Cd2MgSeTe2 (Imm2) was studied in r2SCAN meta-GGA, where its ρ_calc equals 5.001 g/cm^3, its average nearest-neighbor distance equals 2.725 angstrom, its cell parameter a equals 4.521 angstrom, its length of lattice vector b equals 4.531 angstrom, its c-axis length equals 18.91 angstrom and its mean distance between the magnesium site and the 4 closest atoms equals 2.699 angstrom.